1. low cristobalite (SiO2), (100) facet, 5.0 Å thick film: DFT-LDA ionization potential 9.03 eV [experiment: SiO2 (amorphous): ionisation energy 9.4 eV]
2. Cd3ZnS2Se2 (Cm), (010) surface, 10.4 Å film: r2SCAN meta-GGA ionization potential 6.06 eV
3. gamma-CuI (F-43m), (110) surface, 19.0 Å film: r2SCAN meta-GGA ionization potential 4.81 eV [experiment: CuI (F-43m): ionisation energy 6 eV (photoemission threshold)]
4. (100) GeSc2Te4 surface (I-4m2, No. 119), 5.9 Å thick film: DFT-LDA ionization potential 5.15 eV
5. (110) antifluorite SnMg2 surface (Fm-3m, No. 225), 4.8 Å thick film: PBE+D3(BJ) ionization potential 3.74 eV
6. (10-10) wurtzite GaN surface, 8.3 Å thick film: r2SCAN meta-GGA ionization potential 5.93 eV [experiment: GaN (P63mc): ionisation energy 7.5 eV (p-type; sum of electron affinity and band gap)]
7. rock-salt RbH (Fm-3m), (110) surface, 8.4 Å film: DFT (PBEsol) ionization potential 3.15 eV
8. (100) In5P3Sb2 surface (Imm2, No. 44), 4.3 Å thick film: DFT (PBEsol) ionization potential 5.16 eV
9. Mg2ZnO3 (P-3m1), (10-10) surface, 5.2 Å film: PBE+rVV10L ionization potential 5.56 eV
10. (11-20) Cd2HgS2Se surface (P3m1, No. 156), 4.3 Å thick film: HSE06 hybrid DFT ionization potential 6.35 eV
11. (110) HgTe surface (F-43m, No. 216), 11.8 Å thick film: SCAN ionization potential 5.02 eV [experiment: HgTe (F-43m): ionisation energy 5.5 eV (photoelectric threshold)]
12. InS, neutral S vacancy in a sheet, 36-atom cell: DFT (PBE) (remark: doubtful) ionization potential 5.92 eV
13. (0001) β-Si3N4 surface (P63/m, No. 176), 7.3 Å thick film: HSE06 hybrid DFT ionization potential 6.63 eV
14. (110) BNbO4 surface (I41/amd, No. 141), 4.4 Å thick film: HSE06@PBE ionization potential 8.99 eV
15. Bi2Te3 (R-3m, No. 166), 2D form, number of layers: 2: r²SCAN+D3(BJ) ionization potential 5.09 eV [experiment: Bi2Te3 (R-3m): ionisation energy 5.3 eV (photoemission threshold)]
16. WTeSe (C2/m, No. 12), 2D form, number of layers: 2: PBE+D3(BJ) ionization potential 4.71 eV